r2SCAN+rVV10 with HSE06 band edges gives a tungsten monoboride (001)/potassium aurate (001) stack (remark: this method failed a lab check: a barrier's change between two metals on one substrate) an Ec − EF at the interface of 2.01 eV and an EF − Ev at the interface of 0.893 eV. r2SCAN+rVV10 with HSE06 band edges predicts that a bismuth (01-12) contact to single-layer hafnium diselenide (remark: this method failed a lab check: a barrier's change between two contacts, against spectra) has an Ec − EF at the interface of 0.232 eV and an EF − Ev at the interface of 0.904 eV. r2SCAN+rVV10 with HSE06 band edges gives Im-3m Nb(100) on I4/mcm BaTe2(112) (remark: this method failed a lab check: a barrier's change between two metals on one substrate) an Ec − EF at the interface of 1.03 eV and an EF − Ev at the interface of 0.0510 eV. r2SCAN with HSE06 band edges gives Ti on InAlP2(001) (remark: this method failed a lab check: a barrier's change between two contacts on one III–V crystal; this method failed a lab check: a barrier's change between two nitrides or other such compounds on Si or Ge) an Ec − EF at the interface of 0.922 eV and an EF − Ev at the interface of 1.31 eV. r2SCAN+rVV10 with HSE06 band edges gives P4/nmm ZrSiS(001) on Pmc21 InGaN2(100) [wurtzite (11-20)] (remark: this method failed a lab check: a barrier's change between two metals on one substrate) an Ec − EF at the interface of 1.01 eV and an EF − Ev at the interface of 0.582 eV. r2SCAN+rVV10 with HSE06 band edges gives Fm-3m PtSn2(110) on F-43m ZnS(110) (remark: this method failed a lab check: a barrier's change between two metals on one substrate) an Ec − EF at the interface of 1.81 eV and an EF − Ev at the interface of 1.60 eV. r2SCAN+rVV10 with HSE06 band edges predicts that the interface between copper (111) and zirconia (110) (polar orthorhombic hafnia structure) has an Ec − EF at the interface of 2.25 eV. In the lab, Cu on ZrO2 shows a Schottky barrier for electrons of 3.25 eV (ALD film on (100) Si, internal photoemission). r2SCAN with hybrid band edges predicts that amorphous Al0.9Sc0.1O1.5 on 4H-SiC (remark: a learned potential made the glass; this method failed a lab check: barrier for electrons) has a conduction band offset of Al0.9Sc0.1O1.5 with respect to 4H-SiC of 1.11 eV. r2SCAN+rVV10 with HSE06 band edges predicts that P63/mmc Hf(0001) on I41/a SrWO4(001), fit 2 (remark: this method failed a lab check: a barrier's change between two metals on one substrate) has an Ec − EF at the interface of 0.761 eV and an EF − Ev at the interface of 5.19 eV. r2SCAN+rVV10 with HSE06 band edges gives a hafnium nitride (100)/Cs2HgO2 (001) stack, coincidence cell 2 (remark: this method failed a lab check: a barrier's change between two metals on one substrate) an Ec − EF at the interface of 1.57 eV and an EF − Ev at the interface of 1.84 eV. r2SCAN+rVV10 with HSE06 band edges gives the interface between platinum (111) and lithium fluoride (110) (rock salt type) an Ec − EF at the interface of 7.39 eV. r2SCAN with HSE06 band edges predicts that SiGe (110) covered by zirconium monogermanide has an Ec − EF at the interface of 0.584 eV and an EF − Ev at the interface of 0.451 eV. r2SCAN+rVV10 with HSE06 band edges predicts that a silver (111)/silica (001) [I-42d] stack, coincidence cell 3 (remark: this method failed a lab check: a barrier's change between two metals on one substrate) has an Ec − EF at the interface of 3.74 eV and an EF − Ev at the interface of 4.09 eV. In the lab, Ag on SiO2 (amorphous) shows a Schottky barrier for electrons of 4.2 eV (film, metal Fermi level to SiO2 conduction band edge, MOS structure). r2SCAN+rVV10 with HSE06 band edges gives an aluminum diboride (10-11)/indium phosphide (111)A stack, coincidence cell 4 (remark: this method failed a lab check: a barrier's change between two metals on one substrate) an Ec − EF at the interface of 0.536 eV and an EF − Ev at the interface of 0.846 eV. r2SCAN+rVV10 with HSE06 band edges predicts that a hexagonal carbon (0001)/K3OI (100) stack (remark: this method failed a lab check: a barrier's change between two metals on one substrate) has an Ec − EF at the interface of 1.65 eV and an EF − Ev at the interface of 0.703 eV. r2SCAN+rVV10 with HSE06 band edges gives a trinickel silicide (100)/magnesium niobate (110) stack, coincidence cell 4 (remark: this method failed a lab check: a barrier's change between two metals on one substrate) an Ec − EF at the interface of 1.68 eV and an EF − Ev at the interface of 3.50 eV.